DFT results

Task: estimate the r2SCAN+rVV10 on rev-vdW-DF2 geometries result for an ordered monolayer of the carboxylic acid C5H10O2 (R-COOH → RCOO* + ½ H2, R = butyl) on bare Rh(111) (5.36 molecules per nm², 1 per cell) (remark: this kind of calculation missed its lab check; such changes were mostly too negative).
Answer: work function change upon coating -1.68 eV